divanadium carbide (P-3m1, trigonal) by DFT (r2SCAN) → elastic constant C33 485.6 GPa, elastic constant C44 78.30 GPa, Poisson's ratio (Hill average) 0.287, longitudinal speed of sound in a polycrystal 8.220 km/s, transverse speed of sound in a polycrystal 4.496 km/s, elastic Debye temperature 676.1 K [lab value: V2C (phase not stated): Debye temperature 490 K (calorimetric, low-temperature specific heat)]
BaPbIrGe2 (I4mm, tetragonal) by DFT (PBEsol) → elastic constant C33 137.6 GPa, elastic constant C44 32.37 GPa, Poisson's ratio (Hill average) 0.296, longitudinal speed of sound in a polycrystal 3.742 km/s, transverse speed of sound in a polycrystal 2.014 km/s, elastic Debye temperature 234.7 K
Mg2CuInS4 (I-42m) by DFT (PBEsol) → elastic constant C33 82.63 GPa, elastic constant C44 29.87 GPa, Poisson's ratio (Hill average) 0.357, longitudinal speed of sound in a polycrystal 5.259 km/s, transverse speed of sound in a polycrystal 2.482 km/s, elastic Debye temperature 298.4 K
BaCa2Zn2MgCd (R3m, rhombohedral) by DFT (r2SCAN) → elastic constant C33 23.31 GPa, elastic constant C44 10.31 GPa, Poisson's ratio (Hill average) 0.319, longitudinal speed of sound in a polycrystal 3.185 km/s, transverse speed of sound in a polycrystal 1.642 km/s, elastic Debye temperature 174.6 K
W3Ag2Ni (P4/mmm), on the lattice of W3Ir2Ni by DFT (PBEsol) → elastic constant C33 394.6 GPa, elastic constant C44 177.4 GPa, Poisson's ratio (Hill average) 0.356, longitudinal speed of sound in a polycrystal 5.135 km/s, transverse speed of sound in a polycrystal 2.426 km/s, elastic Debye temperature 336.0 K
ordered CuIn0.5Ga0.5Se2 (I-4, tetragonal) by DFT-LDA → elastic constant C33 40.59 GPa, elastic constant C44 6.74 GPa, Poisson's ratio (Hill average) 0.331, longitudinal speed of sound in a polycrystal 2.973 km/s, transverse speed of sound in a polycrystal 1.496 km/s, elastic Debye temperature 175.0 K
Zr2MnIr2NiAl2 (P-4m2) by DFT (PBEsol) → elastic constant C33 274.6 GPa, elastic constant C44 87.76 GPa, Poisson's ratio (Hill average) 0.330, longitudinal speed of sound in a polycrystal 5.406 km/s, transverse speed of sound in a polycrystal 2.721 km/s, elastic Debye temperature 370.4 K
KLaHf2O6 (P4/mmm, tetragonal) by DFT (r2SCAN) → elastic constant C33 381.5 GPa, elastic constant C44 82.33 GPa, Poisson's ratio (Hill average) 0.266, longitudinal speed of sound in a polycrystal 6.456 km/s, transverse speed of sound in a polycrystal 3.644 km/s, elastic Debye temperature 504.4 K
W4MoGe3 (I4/mcm, tetragonal), on the lattice of Nb4MoGe3 by DFT (PBEsol) → elastic constant C33 271.8 GPa, elastic constant C44 59.75 GPa, Poisson's ratio (Hill average) 0.321, longitudinal speed of sound in a polycrystal 4.472 km/s, transverse speed of sound in a polycrystal 2.297 km/s, elastic Debye temperature 304.1 K
ZrNiZnSi2 (I-4m2, tetragonal) by DFT (r2SCAN) → elastic constant C33 257.8 GPa, elastic constant C44 76.32 GPa, Poisson's ratio (Hill average) 0.292, longitudinal speed of sound in a polycrystal 6.361 km/s, transverse speed of sound in a polycrystal 3.447 km/s, elastic Debye temperature 471.4 K
Zr4NbC4 (I4/m, tetragonal) by DFT (PBEsol) → elastic constant C33 404.0 GPa, elastic constant C44 111.6 GPa, Poisson's ratio (Hill average) 0.230, longitudinal speed of sound in a polycrystal 7.509 km/s, transverse speed of sound in a polycrystal 4.445 km/s, elastic Debye temperature 612.3 K
PbHOBr (P6_3mc, hexagonal) by optB88-vdW → elastic constant C33 64.96 GPa, elastic constant C44 10.64 GPa, Poisson's ratio (Hill average) 0.380, longitudinal speed of sound in a polycrystal 2.962 km/s, transverse speed of sound in a polycrystal 1.304 km/s, elastic Debye temperature 159.7 K